Calculated properties

Q: What does MS-B86bl give for Ta2Ni4Al3Ge3 (I4/mmm)?
A: The formation energy is -0.34 eV per atom.

Q: What does PBEsol give for tetragonal Hf$_4$ZnP (I422)?
A: The density of states within about 0.2 eV of the Fermi level is 0.808 states/eV per atom, the shear modulus (Hill average) is 76.64 GPa, the Young's modulus (Hill average) is 194.5 GPa, the elastic constant C11 is 213.7 GPa, the elastic constant C12 is 110.0 GPa and the elastic constant C13 is 95.63 GPa.